DFT results

amorphous indium gallium oxide with an atomic In:Ga ratio of 3:1, O atom (neighbours Ga at 1.86 Å (which has 4 O), In at 2.07 Å (6 O), In at 2.09 Å (6 O); 2.92 Å from the defect) at an O vacancy (charge +2; the missing O was bonded to 4 In; nearest metals In at 2.5 Å, In at 2.6 Å, In at 2.7 Å, In at 2.8 Å and Ga at 2.9 Å)
functional: r2SCAN
remark: not checked against measurements; a learned potential made the glass; without the cell's charged background, about 0.2 eV higher per unit of positive charge; with the core hole its sign may differ
initial-state O 1s binding-energy shift (relative to its element's mean in the defect-free film): -0.25 eV
initial-state O 1s binding-energy shift (relative to the same atom without the defect): -0.63 eV